First-principles data

formula, system, functional, strain energy per atom [meV atom⁻¹], "σ2D (uniaxial, tensile positive) [N/m]"
MoSe2, "2D form, -0.5% uniaxial strain along a shortest lattice vector", DFT-PBEsol, 0.303, -0.586